Computed values

HSE06 gives Na3SbS4 [I-43m, No. 217] a calculated smallest valence-to-conduction band separation at the same k-point of 3.10 eV.
HSE06 gives CsAuS (cesium gold sulfide) [Cmcm, No. 63] a calculated smallest valence-to-conduction band separation at the same k-point of 2.98 eV.